LDA against the same mixture relaxed again predicts that trigonal LiZn2ScS4 in P3m1, No. 156 (compare: mixture) has an energy in LDA above the mixture of its competing phases of 31 meV per atom.

DFT (r2SCAN) predicts that orthorhombic Sr2LaScO5 in P2_12_12_1, No. 19 has a magnetic moment of 0.00 μB/atom.

DFT (r2SCAN) predicts that rhombohedral NiCrO3(10-17) in R-3, No. 148 has a surface energy of 1.21 J/m2.

r2SCAN+U gives rhombohedral Ni4Fe2O11 in R3m, No. 160 a formation energy of -0.92 eV/atom.

DFT (PBEsol) gives cubic YZn11 in Pm-3m, No. 221 a volume of 15.2 Å³/atom.

DFT (r2SCAN) predicts that rhombohedral SrCrSnAs2 in R-3m, No. 166 (remark: the magnetic order is undecided) has a magnetic moment of 0.80 μB/atom.

r2SCAN+rVV10 predicts that monoclinic ordered Sn0.5Ge0.5Te in Pm, No. 6 has a density of 6.15 g/cm³, an energy above competing phases of 34 meV/atom and a cohesive energy of 3.28 eV/atom.

DFT (r2SCAN) predicts that a (001) slab of tetragonal iron selenide (FeSe) in P4/nmm, No. 129 has an ionization potential of 4.96 eV.

DFT (r2SCAN) gives ZrMnRu4Ga4 in P4/mmm a volume of 14.5 Å³/atom.

r2SCAN+rVV10 gives rhombohedral BiCrBPTe6 in R3, No. 146 a magnetic moment of 0.30 μB/atom.

DFT (PBEsol) predicts that orthorhombic platinum monogermanide(011) has a work function of 4.75 eV.

r2SCAN+rVV10 gives SnTaO4 in Pnna a theoretical least direct gap of 2.49 eV.

DFT (r2SCAN) gives Mg3Sn in Pm-3m a shear modulus of 28 GPa and a Young's modulus of 71 GPa.

DFT (r2SCAN) gives trigonal discandium carbide (Sc2C) in P-3m1, No. 164 a shear modulus of 34 GPa and a Young's modulus of 91 GPa.

DFT (r2SCAN) predicts that trigonal Ni2Pd3(10-11) in P-3m1, No. 164 has a surface energy of 1.71 J/m2.

DFT (r2SCAN) gives monoclinic Sc2Fe2CoRu in C2/m, No. 12 a shear modulus of 64 GPa and a Young's modulus of 166 GPa.